Within rev-vdW-DF2, the band of the O-H stretch of hydrogen-bonded OH bonded to Si (mixed with the O-H stretch of weakly hydrogen-bonded OH bonded to Hf and Si; the higher in wavenumber of 2 such; one mode per cell) at the reacting site after the step O-HfCl3* + glycol → O-HfCl2(OCH2CH2OH)* + HCl (earlier: HfCl4 binds at O-H and loses Cl as HCl) on α-cristobalite SiO2(101) with a single-silanol density of 4.9 nm⁻² (A_cell = 1.6 nm²) (remark: such values missed their lab check in r2SCAN+rVV10; the product may have lower forms) is found to have a harmonic vibrational frequency of 3511 1/cm.